formula; symmetry; theory; net magnetization [μB per atom]
diiron silicide; P-3m1, no. 164; r2SCAN; 0.00